CsGeBrI2 [Pmm2], Se substituting for I (site 1 of 3), 25% Se; PBE (remark: doubtful); total magnetization of the cell 0.199 Bohr magnetons; maximum local spin moment 0.083 Bohr magnetons